Calculated properties

- half-Heusler MgNiSb (space group F-43m), (111) top surface, current along [10-1], single crystal with fully diffuse surfaces: r2SCAN + a Boltzmann size-effect model (remark: not checked against measurements; its bulk resistivity comes from a calculation that missed its lab check) resistivity at 295 K for a film thickness of 5 nm 20.9 micro-ohm cm, resistivity at 295 K for a film thickness of 10 nm 14.6 micro-ohm cm, resistivity at 295 K for a film thickness of 20 nm 11.3 micro-ohm cm
- V₃B₂ (space group P4/mbm), single-crystalline, specularity parameter p = 0, average over crystal orientations: r2SCAN + a Boltzmann size-effect model (remark: not checked against measurements; its bulk resistivity comes from a calculation that missed its lab check) resistivity at 295 K for a film thickness of 5 nm 24.2 micro-ohm cm, resistivity at 295 K for a film thickness of 10 nm 17.5 micro-ohm cm, resistivity at 295 K for a film thickness of 20 nm 13.8 micro-ohm cm, resistivity at 295 K for a film thickness of 50 nm 11.5 micro-ohm cm
- CrB-type ScSi, single-crystalline, specularity parameter p = 0, average over crystal orientations: RPBE + a Boltzmann size-effect model (remark: not checked against measurements; its bulk resistivity comes from a calculation that missed its lab check) resistivity at 295 K for a film thickness of 5 nm 60.3 micro-ohm cm, resistivity at 295 K for a film thickness of 10 nm 45.7 micro-ohm cm, resistivity at 295 K for a film thickness of 20 nm 38.1 micro-ohm cm, resistivity at 295 K for a film thickness of 50 nm 33.7 micro-ohm cm
- Nb₂AlC MAX phase (space group P6₃/mmc), monocrystalline with (0001) top facet, current flow in the plane of that facet and normal to [112̄0], zero surface specularity: r2SCAN + a Boltzmann size-effect model (remark: not checked against measurements; its bulk resistivity comes from a calculation that missed its lab check) resistivity at 295 K for a film thickness of 5 nm 16.1 micro-ohm cm, resistivity at 295 K for a film thickness of 10 nm 13.9 micro-ohm cm, resistivity at 295 K for a film thickness of 20 nm 12.9 micro-ohm cm
- orthorhombic Cu₃Ge, top-surface normal (010), J ∥ [100], single crystal, p = 0, b > a setting: r2SCAN + a Boltzmann size-effect model (remark: not checked against measurements; its bulk resistivity comes from a calculation that missed its lab check) resistivity at 295 K for a film thickness of 5 nm 13.7 micro-ohm cm, resistivity at 295 K for a film thickness of 10 nm 10.0 micro-ohm cm, resistivity at 295 K for a film thickness of 20 nm 8.01 micro-ohm cm
- Mg (space group I4/mmm), single-crystalline, specularity parameter p = 0, average over crystal orientations: r2SCAN + a Boltzmann size-effect model (remark: in this method it relaxed into a higher symmetry; the lattice has imaginary phonons at 295 K in one or more functionals) resistivity at 295 K for a film thickness of 5 nm 10.3 micro-ohm cm, resistivity at 295 K for a film thickness of 10 nm 7.07 micro-ohm cm, resistivity at 295 K for a film thickness of 20 nm 5.24 micro-ohm cm, resistivity at 295 K for a film thickness of 50 nm 4.04 micro-ohm cm
- Hf₂Si (space group I4/mcm), (110)-oriented single crystal, current direction [001], completely diffuse boundary scattering at the surfaces: r2SCAN + a Boltzmann size-effect model (remark: not checked against measurements; its bulk resistivity comes from a calculation that missed its lab check) resistivity at 295 K for a film thickness of 5 nm 20.0 micro-ohm cm, resistivity at 295 K for a film thickness of 10 nm 16.7 micro-ohm cm, resistivity at 295 K for a film thickness of 20 nm 15.0 micro-ohm cm
- Ti₂SnC MAX phase, monocrystalline with (101̄1) top facet, current flow in the plane of that facet and normal to [1̄21̄0], zero surface specularity: r2SCAN + a Boltzmann size-effect model (remark: not checked against measurements; its bulk resistivity comes from a calculation that missed its lab check) resistivity at 295 K for a film thickness of 5 nm 48.8 micro-ohm cm, resistivity at 295 K for a film thickness of 10 nm 37.7 micro-ohm cm, resistivity at 295 K for a film thickness of 20 nm 32.1 micro-ohm cm